galena (PbS) (Fm-3m), point defect Se_Pb, 1 in every 16 substituted
functional: r2SCAN
cell length a: 5.982 Å
mean dopant–neighbour distance over the 6 closest atoms: 3.081 Å
ΔV/V (per-atom volumes): 0.367 %

Mn3Ge (P63/mmc), Ag substituting for Ge, 25% Ag
functional: PBEsol
cell length a: 5.103 Å
c lattice constant: 4.100 Å
mean dopant–neighbour distance over the 12 closest atoms: 2.571 Å
ΔV/V (per-atom volumes): 0.606 %

gamma-Y2Si2O7 (P21/c), Sb substituting for Si, 1 in 8
functional: HSE06
cell length a: 4.758 Å
b: 10.80 Å
c lattice constant: 5.671 Å
mean dopant–neighbour distance over the 4 closest atoms: 1.934 Å
ΔV/V (per-atom volumes): 1.988 %

Y4ScS4 (I4/m)
functional: r2SCAN
cell length a: 8.515 Å
c lattice constant: 5.487 Å
ρ_calc: 4.414 g/cm³
average distance from each atom to its closest neighbor: 2.656 Å
shortest interatomic distance: 2.624 Å

MgYPt4Al2, (11-20) slab, around 9 Å in thickness, indices relative to the ordered structure's axes
functional: PBEsol
cell length a: 7.428 Å
b: 8.728 Å
average distance from each atom to its closest neighbor: 2.588 Å
distance between the outermost atomic planes: 7.215 Å

La2Pt2In (P4/mbm)
functional: r2SCAN
cell length a: 7.950 Å
c lattice constant: 3.919 Å

BaIrO3 (C2/c), point defect Gd_Ba (10-fold site), 1 in every 6 substituted
functional: PBEsol
cell length a: 5.681 Å
b: 9.781 Å
c lattice constant: 14.26 Å
mean dopant–neighbour distance over the 10 closest atoms: 2.662 Å
ΔV/V (per-atom volumes): -1.390 %

Ba2LaNbO6 (C2/m), point defect In_Nb, 1 in every 4 substituted
functional: r2SCAN
cell length a: 10.57 Å
b: 6.109 Å
c lattice constant: 6.188 Å
mean dopant–neighbour distance over the 6 closest atoms: 2.132 Å
ΔV/V (per-atom volumes): 0.934 %

SrLaAgSeTe2 (Cmcm)
functional: r2SCAN
cell length a: 4.503 Å
b: 14.71 Å
c lattice constant: 11.25 Å

chalcopyrite AgGaS2, point defect In_Ga, 6.25% In doping
functional: HSE06
cell length a: 5.779 Å
c lattice constant: 10.52 Å
mean dopant–neighbour distance over the 4 closest atoms: 2.457 Å
ΔV/V (per-atom volumes): 0.835 %

La3In4Ge (I4/mcm), point defect Tl_In, 1 in every 16 substituted
functional: r2SCAN
cell length a: 8.681 Å
c lattice constant: 12.19 Å
ΔV/V (per-atom volumes): 0.087 %

Nb2Fe3Co (P63/mmc), point defect Al_Fe, 1 in every 18 substituted
functional: r2SCAN
cell length a: 4.892 Å
c lattice constant: 7.897 Å
mean dopant–neighbour distance over the 6 closest atoms: 2.476 Å
ΔV/V (per-atom volumes): 0.389 %

Si2SSe3 (Cm)
functional: HSE06+D3
cell length a: 11.89 Å
b: 5.766 Å
c lattice constant: 5.773 Å

Y4RuIr (C2/c), point defect Pd_Ir, 1 in every 4 substituted
functional: r2SCAN
cell length a: 8.978 Å
b: 13.00 Å
c lattice constant: 6.358 Å
mean dopant–neighbour distance over the 8 closest atoms: 3.028 Å
ΔV/V (per-atom volumes): 0.711 %

SmBi2O4Cl (P4/mmm), point defect Ge_Bi, 1 in every 8 substituted
functional: PBEsol
cell length a: 3.846 Å
c lattice constant: 8.863 Å
mean dopant–neighbour distance over the 4 closest atoms: 1.991 Å
ΔV/V (per-atom volumes): -1.863 %

K2ZrTaO6 (Fm-3m), point defect Sn_Zr, 1 in every 4 substituted
functional: r2SCAN
cell length a: 8.151 Å
mean dopant–neighbour distance over the 6 closest atoms: 2.078 Å
ΔV/V (per-atom volumes): -0.830 %